Computed values

| crystal | space group | case | measured | method | remark | formation energy [eV] |
|---|---|---|---|---|---|---|
| Cd₅S₄Se | R3m | neutral sulfur vacancy (site 1 of 4), 30-atom cell, from the pure elements | - | r2SCAN | - | 3.13 |
| NaMnP | P4/nmm | neutral oxygen in an interstitial position, 24-atom cell, from the pure elements | - | PBEsol | - | -0.92 |
| hcp Au | P63/mmc | neutral Au vacancy, 36-atom cell, from the pure elements | Au (fcc, Fm-3m): vacancy formation energy = 0.98 eV | PBEsol | doubtful: it includes the strain energy of another functional's geometry | 1.41 |
| C54 TiSi2 | Fddd | neutral Si vacancy, under +2.4% of biaxial strain in the (001) plane, 36-atom cell, Si-rich | - | SevenNet-l3i5 (machine-learned potential) | - | 1.73 |
| cadmium oxide | F4̄3m | neutral cadmium vacancy, 32-atom cell, O-rich | - | PBE | - | 2.85 |
| SnPb3Se4 | Pm-3m | neutral Sn vacancy, 32-atom cell, from the pure elements | - | r2SCAN | - | 1.27 |
| Li₅Cl₄Br | Immm | neutral lithium vacancy (site 3 of 3), 30-atom cell, from the pure elements | - | SevenNet-l3i5 (machine-learned potential) | - | 3.66 |
| RbKSn₂O₃ | R3̄m | neutral oxygen vacancy, under +1% of biaxial strain in the (0001) plane (on the ordered crystal's own axes), 28-atom cell, from the pure elements | - | LAK | doubtful: it includes the strain energy of another functional's geometry | 4.53 |
| TaNbN2 | P-3m1 | neutral Ta vacancy, 32-atom cell, from the pure elements | - | PBEsol | - | 1.77 |
| GaAlAs2 | P1 | neutral As-on-Ga antisite (site 3 of 3), 24-atom cell, from the pure elements | - | PBEsol+D3(BJ) | doubtful: it includes the strain energy of another functional's geometry | 2.04 |
| In₄AlPAs₄ | Cm | neutral antisite aluminum on the indium sublattice (site 2 of 4), 30-atom cell, from the pure elements | - | r2SCAN | - | -0.45 |
| rutile titanium dioxide | P4₂/mnm | neutral oxygen vacancy, 24-atom cell, O-rich | - | PBE | - | 4.53 |
| sillimanite (Al₂SiO₅) | - | neutral oxygen vacancy (next to 3 Al), 32-atom cell, from the pure elements | - | SevenNet-l3i5 (machine-learned potential) | - | 7.32 |
| Ti₂NbCN₂ | P3m1 | neutral niobium vacancy, 24-atom cell, from the pure elements | - | PET-OMat-S (machine-learned potential) | - | 2.96 |
| Ta₂NbC₃ | P3̄m1 | neutral antisite tantalum on the niobium sublattice, 24-atom cell, from the pure elements | - | PET-OMat-S (machine-learned potential) | - | -0.21 |
| GeSi₂ | Cm | neutral antisite germanium on the silicon sublattice (site 3 of 5), 36-atom cell, Ge-rich | - | PBE | doubtful: it includes the strain energy of another functional's geometry | 0.12 |
| TaNb₂N₃ | P6̄m2 | neutral tantalum vacancy, 24-atom cell, from the pure elements | - | PET-MAD-S 1.6 (machine-learned potential) | - | 3.20 |
| HgP₄ | P2₁/c | neutral antisite phosphorus on the mercury sublattice, 40-atom cell, P-rich | - | LDA | doubtful: it includes the strain energy of another functional's geometry | 1.78 |
| PbSnSSe | R3m | neutral antisite tin on the sulfur sublattice, 28-atom cell, from the pure elements | - | LDA | doubtful: it includes the strain energy of another functional's geometry | 2.20 |
| Hf3ZrO8 | I-42m | neutral Zr-on-Hf antisite (site 1 of 2), 24-atom cell, from the pure elements | - | PBE | doubtful | 0.29 |
| WTiSe₂Te₂ | P3m1 | neutral antisite tungsten on the titanium sublattice, 24-atom cell, from the pure elements | - | LDA | doubtful: it includes the strain energy of another functional's geometry | 2.24 |
| W₄Se₇Te | Cm | neutral selenium vacancy (site 3 of 7), 24-atom cell, from the pure elements | - | PBE+D3(BJ) | - | 3.32 |
| SnSi3Ge4 | R3m | neutral Sn vacancy, 32-atom cell, from the pure elements | - | revTPSS | doubtful: it includes the strain energy of another functional's geometry | 1.30 |
| Hf₃CN₂ | I4/mmm | neutral antisite nitrogen on the carbon sublattice, 30-atom cell, from the pure elements | - | r2SCAN+D3(BJ) | - | -1.38 |